DFT results

HSE06 run on orthorhombic CsTlTcFCl5 (#44) (remark: doubtful: it includes the strain energy of another functional's geometry) finished: energy of formation = -1.29 eV/atom
MACE-MPA-0 (machine-learned potential) run on tetragonal RhCu4Ag4 (#139) finished: energy of formation = 0.14 eV/atom
PET-OMat-S (machine-learned potential) run on tetragonal Sn5BiSb4 (#139) finished: energy of formation = 0.02 eV/atom
r²SCAN run on Pt3Ni (Pmmm) finished: energy of formation = -0.05 eV/atom
rev-vdW-DF2 run on tetragonal YCo2Si2 (#139) (remark: doubtful: it includes the strain energy of another functional's geometry) finished: energy of formation = -0.85 eV/atom
LDA run on VMoC (P3m1) (remark: doubtful: it includes the strain energy of another functional's geometry) finished: energy of formation = -0.35 eV/atom
BEEF-vdW run on LaCdIn2Al4 (P4/mmm) finished: energy of formation = -0.02 eV/atom
LDA run on orthorhombic Ti3Nb3Ge4 (#38) (remark: doubtful: it includes the strain energy of another functional's geometry) finished: energy of formation = -0.65 eV/atom
SevenNet-l3i5+D3(BJ) (machine-learned potential) run on monoclinic PbHf3O7 (#11) finished: energy of formation = -3.13 eV/atom
PET-OMAD-S (machine-learned potential) run on rhombohedral Y5Sc3As2P6 (#166) finished: energy of formation = -1.59 eV/atom
MACE-MPA-0+D3(BJ) (machine-learned potential) run on monoclinic Hf2ZrS2Se4 (#12) finished: energy of formation = -1.48 eV/atom
r²SCAN run on tetragonal Cs2AlH4F (#123) finished: energy of formation = -0.94 eV/atom